crystal; symmetry; case; functional; remark; result
orthorhombic AlGaNbTi; Pmmm; -; LDA; -; electronic DOS in a window of about ±0.4 eV centered on the Fermi energy 0.576 states/eV per atom
La5PbSiO12; C2; -; PBEsol; -; average volume per atom 15.1 A^3/atom
WPd4; I4/m; (001) surface, 7.6 Å film; HISS+SOC; doubtful: it includes the strain energy of another functional's geometry; surface formation energy 2.18 J/m²
V15W; Cmmm; -; r2SCAN; -; electronic DOS in a window of about ±0.4 eV centered on the Fermi energy 1.545 states/eV per atom
tetragonal Rb4CsBr5; I4/mmm; -; r2SCAN; -; E_form -2.08 eV/atom
ZnAl2O4 spinel; Fd-3m; Cu substituting for Zn, 1 in 8; PBEsol; -; "theoretical largest energy gap near the Fermi level 3.086 eV; theoretical energy gap between occupied and unoccupied states 0.000 eV"
monoclinic HgCd2Mg2S5; Cm; (010) face, 8.2 Å film; HISS; -; ionisation energy 7.13 eV
trigonal Zr3Hf3C4N2; P-3m1; S_N center, 1 in 6; HSE06; -; electronic DOS in a window of about ±0.4 eV centered on the Fermi energy 0.154 states/eV per atom
tetragonal Zn2CuTa; P4mm; (110) face, 7.9 Å film; r2SCAN+D3(BJ); -; surface formation energy 2.29 J/m²
monoclinic Nb2PdS6; C2/m; -; PET-MAD-S 1.6 (machine-learned potential); doubtful: it includes the strain energy of another functional's geometry; E_form -0.99 eV/atom
tetragonal In2Ru; P4/mmm; neutral In_i center, 24-atom cell; r2SCAN; -; electronic DOS in a window of about ±0.4 eV centered on the Fermi energy 0.501 states/eV per atom
hexagonal SnPt2Si2; P6_3/mmc; As_Sn center, 1 in 8; MACE-MPA-0 (machine-learned potential); -; substitutional energy 0.51 eV
ZnV2O4; Fd-3m; Pt substituting for V, 1 in 8; PBEsol; not the ground state; "electronic DOS in a window of about ±0.4 eV centered on the Fermi energy 0.611 states/eV per atom; degree of spin polarisation around EF 59.23 %; cell spin magnetic moment 13.39 Bohr magnetons; maximum spin magnetic moment on a single atom 1.556 Bohr magnetons"
BaCuAgO2; C2/c; -; r2SCAN; -; "average distance from Ag to its 2 nearest neighbors 2.097 Å; average distance from Cu to its 2 nearest neighbors 1.822 Å"
trigonal VNbI6; P-31m; neutral I_i center, 24-atom cell, from the pure elements; MACE-MPA-0 (machine-learned potential); doubtful: it includes the strain energy of another functional's geometry; defect formation energy 2.39 eV
tetragonal KRb4F5; I4/mmm; (100) face, 5.9 Å film; HISS+SOC; -; EA 0.74 eV
monoclinic Al2Ga2AsSb3; Pm; Ge_Ga center (site 4 of 4), 1 in 8; r2SCAN; -; "lattice parameter a 8.681 Å; lattice parameter b 4.264 Å; lattice parameter c 11.97 Å; average nearest-neighbor distance at the 4-coordinate dopant site 2.656 Å; change in average atomic volume 0.574 %"
tetragonal Ru3WTa4; I4/mmm; neutral v_Ru center (14-fold site), 32-atom cell, from the pure elements; r2SCAN+D3(BJ)+SOC; doubtful: it includes the strain energy of another functional's geometry; defect formation energy 2.25 eV
hexagonal Ga3RhTi2; P6_3/mmc; Ge_Ga center (11-fold site), 1 in 18; BEEF-vdW; -; electronic DOS in a window of about ±0.4 eV centered on the Fermi energy 0.596 states/eV per atom
trigonal Ga2InTeSe2; P3m1; S_Te center (site 2 of 2), 1 in 8; PET-OMat-S+D3(BJ) (machine-learned potential); -; substitutional energy -0.75 eV
trigonal Re2ZnO8; P-3m1; -; SevenNet-l3i5+D3(BJ) (machine-learned potential); -; average volume per atom 16.4 A^3/atom
orthorhombic TlK2Br3; Immm; (001) face, 13.9 Å film; r2SCAN; -; ionisation energy 5.16 eV
rhombohedral Au2InSb; R-3m; (11-20) face, 8.3 Å film; HISS; -; electron work function 4.66 eV
tetragonal CaSrTe4; P4/nbm; -; MACE-MPA-0 (machine-learned potential); -; average volume per atom 33.9 A^3/atom
trigonal InSiS3; P-31m; -; LDA; -; me* 0.21 m_0
trigonal Cu2AgRu; P3m1; (11-20) face, 4.0 Å film; PBEsol; -; electron work function 4.51 eV
tetragonal PtCo2W; I-4m2; (100) face, 5.5 Å film; r2SCAN+rVV10; -; magnetic moment per atom 0.82 μB/atom
2H-CuAlO2; P63/mmc; -; PBEsol+DMFT; -; "largest lasting magnetic moment of any d shell in the paramagnetic regime 0.004 Bohr magnetons; largest unscreened (instantaneous) d-shell local moment 0.365 Bohr magnetons"
tetragonal AuZr8; I4/mmm; (100) face, 19.1 Å film; HISS; -; electronic DOS in a window of about ±0.2 eV centered on the Fermi energy 0.735 states/eV per atom
monoclinic ZrTeS4; P2/m; 2D sheet, 1 layer; EV93; -; EA 4.27 eV
CaNi2Ga2; -; (100) film, about 8 Å thick, with Eu for the outermost Ca; HSE06; -; theoretical band gap Eg 0.00 eV
monoclinic Zr2Lu2O7; C2/m; (110) face, 10.9 Å film; HSE06; -; EA 2.53 eV